| Formula | System | Method | Depth of the donor charge transition level from the CBM [eV] | Trap depth of the deepest defect level, relative to the nearest band edge [eV] | Acceptor ionisation energy (E_A − E_V) [eV] | H⁺ interstitial formation energy at the valence band edge [eV] |
|---|---|---|---|---|---|---|
| c-BAs | H interstitial | r2SCAN, against HSE06's band edges | 1.20 | 0.75 | 1.09 | 2.42 |